Computed values

crystal, symmetry, system, functional, remark, net spin moment of the cell [μB], largest spin moment on one atom [μB]
double perovskite Sr2AlTaO6, -, "Mn(Ta) center, substituted fraction x = 1/4", DFT-PBEsol, "doubtful: the moment doesn't fit the electron count, so bands are partly filled on this k-mesh", 2.66, 2.206
BaScCuTe3, "Cmcm, orthorhombic", "Sc(i)^× center, 36-atom host supercell", BEEF-vdW, "doubtful: the moment doesn't fit the electron count, so bands are partly filled on this k-mesh", 1.596, 0.502
fergusonite LaNbO4, C2/c, "In substituting for Nb, 1 in 4", DFT (LDA), -, 2, 0.365
HfZr2SnSe8, "P-3m1, trigonal", "Ga(Sn) center, substituted fraction x = 1/4", DFT (LDA), "doubtful: the moment doesn't fit the electron count, so bands are partly filled on this k-mesh", 0.660, 0.041